## A15 Mo₃Pt in Pm3̄n, +1% biaxial strain in the (111) plane
DFT (PBE) results
remark: doubtful: the average over energy may be far from the value at the Fermi level itself, and can even change the other way
density of states within about 0.2 eV of the Fermi energy: 1.066 states/eV per atom

## orthorhombic MoCr₃ in Cmmm, +2% uniaxial strain along [010]
DFT (PBE) results
density of states within about 0.2 eV of the Fermi energy: 0.785 states/eV per atom
⟨v_F⟩: 4.678 10⁵ m/s

## trigonal Re₂SSeTe₂ in P3m1, on the lattice of W2SSeTe2
DFT (LDA) results
density of states within about 0.2 eV of the Fermi energy: 0.992 states/eV per atom

## TiRh in P4/mmm, -3% biaxial strain in the (110) plane
LDA+SOC results
density of states within about 0.2 eV of the Fermi energy: 1.265 states/eV per atom
⟨v_F⟩: 3.498 10⁵ m/s

## monoclinic MoIrSe₂Te₂ in P2/m
DFT (PBE) results
density of states within about 0.2 eV of the Fermi energy: 0.356 states/eV per atom
spin polarization near E_F: 11.19 %
largest on-site spin moment: 0.893 Bohr magnetons

## orthorhombic PbTa₃C₂Ge₂ in Cmm2
DFT (r2SCAN) results
density of states within about 0.2 eV of the Fermi energy: 0.577 states/eV per atom

## zinc-blende InBi
PW91 results
remark: doubtful
density of states within about 0.2 eV of the Fermi energy: 0.116 states/eV per atom

## C54 TiGe₂ in Fddd, +1.5% uniaxial strain along [010]
DFT (PBE) results
density of states within about 0.2 eV of the Fermi energy: 0.361 states/eV per atom

## tetragonal Mn₂GaAlSn₂ in P4mm
WC results
remark: doubtful: the result may owe much to the strain of another method's geometry
density of states within about 0.2 eV of the Fermi energy: 0.555 states/eV per atom
spin polarization near E_F: 18.80 %
largest on-site spin moment: 2.442 Bohr magnetons

## tetragonal PtNiAs in P4/nmm
DFT (LDA) results
density of states within about 0.2 eV of the Fermi energy: 0.706 states/eV per atom

## W6IrPt in P4/mmm
DFT (r2SCAN) results
density of states within about 0.2 eV of the Fermi energy: 0.783 states/eV per atom

## Si2GeSn in P-6m2
DFT (PBE) results
density of states within about 0.2 eV of the Fermi energy: 0.132 states/eV per atom

## hexagonal CdAl₂SnO₆ in P6̄m2, at 9 GPa
DFT (PBE) results
density of states within about 0.2 eV of the Fermi energy: 0.107 states/eV per atom

## simple cubic Se
revPBE+D3(BJ) results
density of states within about 0.2 eV of the Fermi energy: 0.466 states/eV per atom
⟨v_F⟩: 16.54 10⁵ m/s

## β-H₂CoO₂, -1.5% biaxial strain in the (0001) plane
rev-vdW-DF2 results
remark: doubtful: the average over energy may be far from the value at the Fermi level itself, and can even change the other way
density of states within about 0.2 eV of the Fermi energy: 0.839 states/eV per atom

## rock-salt HfN
DFT (LDA) results
density of states within about 0.2 eV of the Fermi energy: 0.296 states/eV per atom
⟨v_F⟩: 11.16 10⁵ m/s